DFT results

## CrRh5Pt2 (space group I4/mmm)
r²SCAN results
calculated SOC-corrected band gap: 0.00 eV

## Sr₄SnSi₃ (space group Pmm2)
r²SCAN results
shortest Si–Si distance: 2.54 angstrom
minimum Sn–Si interatomic distance: 2.70 angstrom
minimum Sr–Si interatomic distance: 3.29 angstrom
minimum Sr–Sn interatomic distance: 3.33 angstrom

## Sr3GeS4 (space group Pmm2)
r2SCAN+rVV10 results
band gap pressure coefficient: -29.3 meV/GPa
calculated slope of Eg versus the natural logarithm of volume: 1.54 eV
calculated hydrostatic deformation potential of the lowest direct gap (dE/d ln V): 1.87 eV
bulk modulus (K): 52.4 GPa

## La₆Co₂In (space group C2/m)
r²SCAN results
enthalpy of formation: -0.1 eV per atom